| Crystal | Symmetry | Theory | Result |
|---|---|---|---|
| RaSn2O5 | P-1 | HSE | computed band-gap energy 3.64 eV |
| Cs₂MgSnSe₂S₂ | P2₁2₁2 | GGA-PBEsol | magnetic moment 0.00 μ_B/atom |
| ScSnS₂Br | Pnma | r2SCAN+rVV10 | D_calc 4.07 g/cm^3; energy relative to competing phases 2 meV atom⁻¹; atomization energy per atom 4.53 eV per atom |
| Ag₃Au₆Zn(201̄) | P2₁/m | r²SCAN | surface energy 1.01 J m-2 |